* InGaZnO4 (amorphous, quench rate = 3 K/ps), O atom (bonded to 3 Ga; 2.98 Å from the defect) at interstitial H (charge -1; as H on metal; nearest metals Ga at 1.6 Å, Zn at 2.0 Å, Zn at 2.4 Å, Ga at 3.1 Å and Zn at 3.1 Å): HSE06 on r2SCAN geometries (remark: such values missed their lab check; a learned potential made the glass; usually not the lowest form at this charge) oxygen-17 quadrupolar coupling C_Q 5.60 MHz